With GGA-PBEsol, we obtain for Pb4GeSn3 (space group No. 38) ((010)-plane biaxial strain: -2.4%) an electronic density of states near the Fermi level (within about 0.2 eV) of 0.175 states/eV per atom, a total energy per atom referenced to zero strain of 8.451 meV per atom and an average in-plane stress (tensile positive) of -1.552 GPa.